First-principles data

Within r2SCAN+SOC, a neutral missing Ta atom (v$_\text{Ta}$) in Ir$_6$TaZr (P4/mmm, no. 123) (calculated in a cell of 32 atoms) is found to have a N(E) within ~0.4 eV of E$_F$ of 0.710 states/eV per atom.

A neutral missing Se atom (v$_\text{Se}$) (next to 3 Ag, 1 As and 2 Sn) in SnAg$_2$AsSe$_4$ (P1, no. 1) (calculated in a cell of 32 atoms) was studied in DFT-r2SCAN, where its N(E) within ~0.4 eV of E$_F$ equals 0.273 states/eV per atom.